Crystal	Symmetry	System	Functional	Result
MgBeGe$_{2}$P$_{4}$	#82	-	HSE06	theoretical smallest direct gap 2.012 eV
Sc2InAlN4	R-3m	+0.75% biaxial strain in the (0001) plane	r2SCAN	energy relative to the unstrained cell 1.770 meV/atom; mean in-plane stress, positive in tension 3.731 GPa
ZnHg$_{3}$S$_{2}$Te$_{2}$	#160	lattice fixed to that of CdHg$_{3}$S$_{2}$Te$_{2}$	PBEsol	lowest optical phonon at the zone centre (negative if imaginary) 21.51 cm⁻¹
YAuP	P-6m2	-	r2SCAN	formation energy -1.06 eV/atom